[r²SCAN] amorphous In-Ga-Zn oxide (In:Ga:Zn = 1:1:4), Zn atom (neighbours O at 1.91, 1.99 and 2.06 Å; H at 1.69 Å; nearest metal Zn at 2.89 Å; 1.69 Å from the defect) at an O vacancy holding one H (charge +1; as H on metal; the missing O was bonded to 1 In and 3 Zn; nearest metals Zn at 1.7 Å, Zn at 1.9 Å, In at 2.2 Å, Zn at 2.5 Å and Ga at 3.6 Å) (remark: not checked against measurements; a learned potential made the glass; without the cell's charged background, about 0.2 eV higher per unit of positive charge; with the core hole its sign may differ): Zn 1s XPS binding energy shift (initial-state approximation) referenced to the mean of all Zn sites in the defect-free film = 0.98 eV, Zn 1s binding energy shift without final-state effects, relative to the same atom in the absence of the defect = 1.01 eV
[r²SCAN] amorphous In-Zn oxide (In:Zn = 1:5), Zn atom (bonded to 4 O; 3.62 Å from the defect) at an O vacancy holding two H (charge +2; as one H on metal and a hydroxyl; the missing O was bonded to 3 In; nearest metals In at 2.1 Å, In at 2.2 Å, In at 2.9 Å, Zn at 3.5 Å and In at 3.6 Å) (remark: not checked against measurements; a learned potential made the glass; without the cell's charged background, about 0.2 eV higher per unit of positive charge; with the core hole its sign may differ): Zn 1s XPS binding energy shift (initial-state approximation) referenced to the mean of all Zn sites in the defect-free film = -0.22 eV, Zn 1s binding energy shift without final-state effects, relative to the same atom in the absence of the defect = 0.07 eV